Computed values

An O atom (bonded to 2 In and 2 Zn; 2.82 Å from the defect) at an O vacancy (charge 0; the missing O was bonded to 1 In, 1 Ga and 2 Zn; nearest metals In at 1.7 Å, Zn at 1.9 Å, Zn at 2.1 Å, Ga at 2.6 Å and In at 3.3 Å) in amorphous InGaZnO4 was studied in HSE06 on r2SCAN geometries (remark: such values missed their lab check; a learned potential made the glass), where its ¹⁷O quadrupole coupling C_Q (eQV_zz/h) equals 3.90 MHz.